First-principles data

Compound & Symmetry & Case & Method & Result \\
\hline
boron nitride & No. 216 & N knock-on, 4 B nearest neighbours, 184-atom supercell at 0 K, initial velocity ~3° from [111] and 68° from the vector to one of those neighbours, aimed to miss the B atom 4.7 Å ahead by 0.2 Å & r2SCAN molecular dynamics & peak displacement of the struck atom (32.6 eV recoil) 2.68 angstrom; peak displacement of the struck atom (35.7 eV recoil) 3.21 angstrom \\
WS2 & - & recoiling W atom, 2H polytype, bonded to 6 S, 150-atom cell at 0 K, at r2SCAN+rVV10's lattice, kicked along [0.69 0.31 -1 -0.51], 31° from pointing at a bonded neighbour, on a line that passes 1.2 Å from the S atom 2.1 Å ahead & r2SCAN molecular dynamics & peak displacement of the struck atom (6.91 eV recoil) 0.90 angstrom; peak displacement of the struck atom (11.9 eV recoil) 1.77 angstrom; peak displacement of the struck atom (14.3 eV recoil) 2.16 angstrom; peak displacement of the struck atom (15.7 eV recoil) 2.52 angstrom; peak displacement of the struck atom (17.2 eV recoil) 3.27 angstrom \\
antimony telluride & - & Sb knock-on, tetradymite, 140-atom cell, T = 0 K, lattice relaxed with r2SCAN+rVV10, knock-on atom with 6 Te neighbours, launched along [-0.38 -0.62 1 0.15], 31° from pointing straight at a bonded neighbour, 1.5 Å miss distance from the Te atom 2.6 Å ahead & r2SCAN molecular dynamics & peak displacement of the struck atom (6.91 eV recoil) 2.28 angstrom; peak displacement of the struck atom (7.57 eV recoil) 2.87 angstrom; peak displacement of the struck atom (8.29 eV recoil) 3.13 angstrom \\